CH₃Br/Mo(321) by rev-vdW-DF2 → ΔE_ZPE upon adsorption 0 eV, total net Bader charge summed over the adsorbate atoms -0.09 e, work function change upon adsorption at one adsorbate per 1.11 nm² -0.64 eV, ω_max of the adsorbate (harmonic) 3118 cm^-1
WOF₄/W(110) by rev-vdW-DF2 → ΔE_ZPE upon adsorption -0.01 eV, total net Bader charge summed over the adsorbate atoms -1.52 e, work function change upon adsorption at one adsorbate per 1.14 nm² 0.81 eV, ω_max of the adsorbate (harmonic) 696 cm^-1
SiF₃CH₃ adsorbate on NiSi₂(111), Si-terminated by rev-vdW-DF2 → ΔE_ZPE upon adsorption 0.01 eV, total net Bader charge summed over the adsorbate atoms -0.05 e, work function change upon adsorption at one adsorbate per 1.15 nm² 0.05 eV, ω_max of the adsorbate (harmonic) 3037 cm^-1
Al(CH₃)₂I adsorbate on Al₃Ti(110), Al-terminated by rev-vdW-DF2 (remark: an adsorbate has partly split; some starts fell apart, so it may be short-lived) → ΔE_ZPE upon adsorption 0 eV, total net Bader charge summed over the adsorbate atoms -0.66 e, work function change upon adsorption at one adsorbate per 1.4 nm² 0.26 eV, ω_max of the adsorbate (harmonic) 2990 cm^-1
adsorbed cyclo-C(CH₂CH₃)CH₂CH₂CH₂CH on the (0001) surface of cobalt by rev-vdW-DF2 → ΔE_ZPE upon adsorption -0.08 eV, total net Bader charge summed over the adsorbate atoms -0.36 e, work function change upon adsorption at one adsorbate per 0.85 nm² -1.27 eV, ω_max of the adsorbate (harmonic) 3008 cm^-1
Hacac/Ir(111) adsorption system, Hacac: acetylacetone (enol) by rev-vdW-DF2 → ΔE_ZPE upon adsorption 0.02 eV, total net Bader charge summed over the adsorbate atoms -0.27 e, work function change upon adsorption at one adsorbate per 1.03 nm² -1.32 eV, ω_max of the adsorbate (harmonic) 3374 cm^-1
RuCp2 adsorbed on Ru(0001) by rev-vdW-DF2 → ΔE_ZPE upon adsorption -0.05 eV, total net Bader charge summed over the adsorbate atoms 0.06 e, work function change upon adsorption at one adsorbate per 1.59 nm² -1.31 eV, ω_max of the adsorbate (harmonic) 3156 cm^-1
CH₂CHCHCCCH₂ adsorbed on IrAl(110) exposing both Al and Ir atoms by rev-vdW-DF2 → ΔE_ZPE upon adsorption 0.07 eV, total net Bader charge summed over the adsorbate atoms -0.94 e, work function change upon adsorption at one adsorbate per 1.02 nm² -1.03 eV, ω_max of the adsorbate (harmonic) 3090 cm^-1
ZrBr3 adsorbed on Si-terminated ZrSi2(021) (axes c < a < b) by rev-vdW-DF2 → ΔE_ZPE upon adsorption 0.02 eV, total net Bader charge summed over the adsorbate atoms -0.13 e, work function change upon adsorption at one adsorbate per 0.92 nm² 0.12 eV, ω_max of the adsorbate (harmonic) 246 cm^-1
SiClI3 adsorbed on Si-terminated C49-TiSi2(021) (axes a < c < b) by rev-vdW-DF2 (remark: some starts fell apart, so it may be short-lived) → ΔE_ZPE upon adsorption 0.01 eV, total net Bader charge summed over the adsorbate atoms -0.02 e, work function change upon adsorption at one adsorbate per 1.36 nm² -0.06 eV, ω_max of the adsorbate (harmonic) 534 cm^-1
MoO₂Br₂(ads) on Si-terminated MoSi₂(112), tetragonal phase by rev-vdW-DF2 (remark: some starts fell apart, so it may be short-lived) → ΔE_ZPE upon adsorption 0.02 eV, total net Bader charge summed over the adsorbate atoms -1.99 e, work function change upon adsorption at one adsorbate per 1.24 nm² 0.59 eV, ω_max of the adsorbate (harmonic) 650 cm^-1
CH₃CHCH₂* on mixed Ru/Si-terminated RuSi(110) (CsCl structure) by rev-vdW-DF2 → ΔE_ZPE upon adsorption 0.05 eV, total net Bader charge summed over the adsorbate atoms -0.08 e, work function change upon adsorption at one adsorbate per 0.97 nm² -0.62 eV, ω_max of the adsorbate (harmonic) 3093 cm^-1